DFT results

a shorted capacitor of tetragonal (P4mm) BaTiO3 (001) between Pt(001) electrodes, 17 cation planes thick, ending in TiO2, at -1% biaxial strain, fcc Pt strained to fit the film, abrupt single-domain model by r²SCAN+rVV10 (remark: this method missed its lab check; sensitive to the k-mesh; carriers spilled into the film in r2SCAN+rVV10, so barriers and fields reflect a pinned band edge, not the interface; includes any change in the interface's bonding) → ΔΦ_B for electrons (P away from electrode − P toward electrode) 0.77 eV, change in electron Schottky barrier height on polarization reversal, scaled to a thick film (P away from minus toward the electrode) 0.96 eV, effective screening length of the metal–ferroelectric interface 0.107 Å
EtOH adsorbed on Mo(110), with half a layer of O in threefold hollows (2×1), 0.89 intact molecules per nm² by r²SCAN+rVV10 → length of the shortest adsorbate-to-surface O-Mo bond 2.37 Å, largest C-O bond length change upon adsorption 0.043 Å, largest O-H bond length change upon adsorption 0.014 Å